Computed values

trigonal ordered InP0.5As0.5 (P3m1) | PBEsol | computed E_gap (HOMO-LUMO) 0.000 eV
triclinic Ga6PAs3Sb2 (P1), neutral V_Ga center (next to 1 As, 2 P and 1 Sb), calculated in a cell of 24 atoms | PBE | computed E_gap (HOMO-LUMO) 0.000 eV
tetragonal ordered Sn0.125Ge0.875 (I-42m) | HSEsol | computed E_gap (HOMO-LUMO) 0.122 eV
Cu2FeSnS4 (Fmm2), Ga substituting for Sn, 1 in 4 | PBE | computed E_gap (HOMO-LUMO) 0.000 eV
rhombohedral ordered AlP0.6As0.4 (R3m), Sn_As center (site 1 of 2), 1 out of 8 | AM05 (remark: doubtful: the moment doesn't fit the electron count, so bands are partly filled on this k-mesh) | computed E_gap (HOMO-LUMO) 0.000 eV
trigonal Ga2AlAs2Sb (P3m1) | revPBE | computed E_gap (HOMO-LUMO) 0.021 eV
hexagonal ordered In0.5Ga0.5Te (P-6m2), Pb_In center, 1 out of 8 | PBE+rVV10L (remark: doubtful: the moment doesn't fit the electron count, so bands are partly filled on this k-mesh) | computed E_gap (HOMO-LUMO) 0.000 eV
Pb4S3Se (I4/mmm), As substituting for Se, 1 in 4 | PBE | computed E_gap (HOMO-LUMO) 0.000 eV
rhombohedral NiFeSb (R3m) | PBEsol | computed E_gap (HOMO-LUMO) 0.058 eV
orthorhombic ordered Ta0.5Nb0.5P (Imm2), Zr_Ta center, 1 out of 9 | LDA | computed E_gap (HOMO-LUMO) 0.000 eV
trigonal ordered Sn0.5Si1.5Ge3Pb (P31m) | optB88-vdW | computed E_gap (HOMO-LUMO) 0.000 eV
tetragonal ordered ZnSe0.8Te0.2 (I-4m2), Sb_Zn center (site 1 of 3), 20% Sb doping | r2SCAN (remark: doubtful: the cell isn't fully relaxed) | computed E_gap (HOMO-LUMO) 0.000 eV
sulphotsumoite (Bi3Te2S), O_S center, 1 out of 6 | HSE06 (remark: doubtful: the step to a band edge, which was taken from another method's bands, may not hold here) | computed E_gap (HOMO-LUMO) 0.169 eV
tetragonal CuAgIn2S4 (P-4m2) | PBE | computed E_gap (HOMO-LUMO) 0.065 eV
AgI (Fm-3m), S substituting for I, 25% S | PBE | computed E_gap (HOMO-LUMO) 0.000 eV
tetragonal RbZn4As3 (P4/mmm), Sr_Rb center, 1 out of 4 | PBE | computed E_gap (HOMO-LUMO) 0.000 eV
trigonal ordered MoSe0.5Te1.5 (P3m1), As_Te center (site 3 of 3), 16.7% As doping | rev-vdW-DF2 | computed E_gap (HOMO-LUMO) 0.000 eV
tetradymite-type Sb2SeTe2 | HSE06@PBE (remark: doubtful: the step to a band edge, which was taken from another method's bands, may not hold here) | computed E_gap (HOMO-LUMO) 0.000 eV
orthorhombic ordered Sn0.125Si0.375Ge0.5 (Amm2) | PBE | computed E_gap (HOMO-LUMO) 0.000 eV
ZrRuO4 (Cmmm), neutral Zr vacancy, 24-atom cell | HSE06+D3(BJ)-ATM (remark: doubtful: the moment doesn't fit the electron count, so bands are partly filled on this k-mesh) | computed E_gap (HOMO-LUMO) 0.000 eV | net μ_spin per cell 1 Bohr magnetons | maximum site-projected spin moment 1.521 Bohr magnetons
monoclinic ordered HfSnS1.5Se2.5 (Pm) | r2SCAN+D3(BJ) | computed E_gap (HOMO-LUMO) 0.000 eV
monoclinic ordered Ge0.8Si0.2 (C2/m), Ga_Ge center (site 4 of 4), 1 out of 24 | PBE | computed E_gap (HOMO-LUMO) 0.000 eV
monoclinic GeTe (germanium(II) telluride) (Cm), neutral Ge_Te center, biaxial ε∥ = -1.6% on (10-10), 32 atoms/cell | PBEsol | computed E_gap (HOMO-LUMO) 0.000 eV
In3GaP3Sb (Pm), neutral In interstitial, 32-atom cell | PBEsol | computed E_gap (HOMO-LUMO) 0.000 eV